DFT results

## amorphous In-Ga-Zn oxide (In:Ga:Zn = 1:1:2), O atom (bonded to 1 Ga and 3 Zn; 3.39 Å from the defect) at an O vacancy holding one H (charge -1; as H on metal; the missing O was bonded to 1 In and 2 Zn; nearest metals Zn at 1.9 Å, Zn at 2.3 Å, Zn at 2.9 Å, In at 2.9 Å and Zn at 3.3 Å)
HSE06 on r2SCAN geometries results
remark: such values missed their lab check; a learned potential made the glass; it may ionize in a larger cell; metals trap two of the electrons, and in HSE06 such forms are almost never as stable as charge +1; includes a lasting rearrangement of the glass
¹⁷O quadrupolar coupling constant C_Q: 3.49 MHz

## amorphous InGaZnO4, O atom (bonded to 2 Ga and 1 Zn; 3.29 Å from the defect) at an O vacancy (charge 0; the missing O was bonded to 2 Ga and 1 Zn; nearest metals Ga at 2.3 Å, Zn at 2.7 Å, Ga at 3.1 Å, Ga at 3.2 Å and Zn at 3.5 Å)
r²SCAN results
remark: such values missed their lab check; a learned potential made the glass; includes a lasting rearrangement of the glass
¹⁷O quadrupolar coupling constant C_Q: 5.86 MHz
η_Q: 0.35

## amorphous In-Ga-O with In:Ga = 1:1, O atom (bonded to 4 In; 3.79 Å from the defect) at interstitial H (charge +1; as a hydroxyl; nearest metals Ga at 2.5 Å, Ga at 2.7 Å, In at 2.7 Å, In at 2.7 Å and Ga at 2.8 Å)
HSE06 on r2SCAN geometries results
remark: such values missed their lab check; a learned potential made the glass; the sign means little, as η is near 1
¹⁷O quadrupolar coupling constant C_Q: 2.88 MHz

## amorphous Ga-Zn oxide (Ga:Zn = 1:2), O atom (bonded to 2 Ga and 2 Zn; to 1 Ga and 2 Zn without the defect; 2.73 Å from the defect) at an O vacancy holding two H (charge 0; as two H on metals; the missing O was bonded to 2 Ga and 1 Zn; nearest metals Ga at 1.8 Å, Zn at 2.0 Å, Zn at 2.5 Å, Zn at 2.6 Å and Zn at 3.5 Å)
LAK on r2SCAN geometries results
remark: such values missed their lab check; a learned potential made the glass; includes a lasting rearrangement of the glass
¹⁷O quadrupolar coupling constant C_Q: -2.35 MHz

## amorphous In-Ga-Zn oxide (In:Ga:Zn = 4:2:3), O atom (bonded to 2 Ga and 1 Zn; 2.62 Å from the defect) at an O vacancy (charge 0; the missing O was bonded to 2 In and 1 Ga; nearest metals Ga at 1.4 Å, In at 1.8 Å, In at 2.3 Å, Zn at 2.7 Å and Zn at 3.4 Å)
LAK on r2SCAN geometries results
remark: such values missed their lab check; a learned potential made the glass
¹⁷O quadrupolar coupling constant C_Q: 2.85 MHz

## amorphous indium gallium zinc oxide with an atomic ratio of In:Ga:Zn = 10:1:1, O atom (bonded to 4 In; 3.74 Å from the defect) at an O vacancy holding two H (charge +2; as one H on metal and a hydroxyl; the missing O was bonded to 3 In; nearest metals In at 1.8 Å, In at 2.3 Å, In at 2.3 Å, In at 3.2 Å and In at 3.6 Å)
r²SCAN results
remark: such values missed their lab check; a learned potential made the glass
¹⁷O quadrupolar coupling constant C_Q: 2.79 MHz
η_Q: 0.70

## amorphous In-Ga-Zn oxide (In:Ga:Zn = 3:1:1), O atom (bonded to 4 In at 2.16 to 2.50 Å), defect-free, quenched sample 4
LAK on r2SCAN geometries results
remark: such values missed their lab check; a learned potential made the glass
¹⁷O quadrupolar coupling constant C_Q: 2.37 MHz

## amorphous In-Ga oxide (In:Ga = 2:1), O atom (bonded to 1 In and 2 Ga; 3.31 Å from the defect) at an O vacancy (charge +2; the missing O was bonded to 2 In and 2 Ga; nearest metals Ga at 2.2 Å, In at 2.6 Å, In at 2.7 Å, Ga at 2.7 Å and Ga at 3.4 Å)
r²SCAN results
remark: such values missed their lab check; a learned potential made the glass
¹⁷O quadrupolar coupling constant C_Q: 4.08 MHz
η_Q: 0.50

## amorphous In2O3, O atom (bonded to 4 In; 3.70 Å from the defect) at interstitial H (charge +1; as a hydroxyl; nearest metals In at 2.6 Å, In at 2.6 Å, In at 2.9 Å, In at 3.0 Å and In at 3.2 Å)
LAK on r2SCAN geometries results
remark: such values missed their lab check; a learned potential made the glass
¹⁷O quadrupolar coupling constant C_Q: 2.39 MHz

## amorphous In-Ga-Zn oxide (In:Ga:Zn = 2:1:1), O atom (bonded to 2 In and 1 Zn; 3.15 Å from the defect) at an O vacancy (charge 0; the missing O was bonded to 3 In and 1 Zn; nearest metals Zn at 1.7 Å, In at 1.8 Å, In at 2.2 Å, In at 2.6 Å and Zn at 3.5 Å)
LAK on r2SCAN geometries results
remark: such values missed their lab check; a learned potential made the glass
¹⁷O quadrupolar coupling constant C_Q: 5.96 MHz

## amorphous In-Zn-O with In:Zn = 2:1, O atom (bonded to 4 In; 2.90 Å from the defect) at an O vacancy (charge 0; the missing O was bonded to 3 In; nearest metals In at 1.6 Å, In at 2.0 Å, In at 2.3 Å, In at 3.6 Å and In at 3.6 Å)
LAK on r2SCAN geometries results
remark: such values missed their lab check; a learned potential made the glass; it may ionize in a larger cell
¹⁷O quadrupolar coupling constant C_Q: 1.98 MHz

## amorphous indium gallium zinc oxide with an atomic ratio of In:Ga:Zn = 1:3:6, O atom (bonded to 1 Ga and 3 Zn; 3.62 Å from the defect) at interstitial H (charge -1; as H on metal; nearest metals Zn at 1.6 Å, Zn at 1.7 Å, Zn at 2.7 Å, Zn at 3.0 Å and Zn at 3.0 Å)
r²SCAN results
remark: such values missed their lab check; a learned potential made the glass; usually not the lowest form at this charge
¹⁷O quadrupolar coupling constant C_Q: -3.17 MHz
η_Q: 0.56